## AgC6 (No. 191)
LDA+SOC results
density of states within about 0.2 eV of the Fermi energy: 0.128 states/eV per atom

## half-Heusler HfNiSi
PBEsol results
computed E_gap: 0.7 eV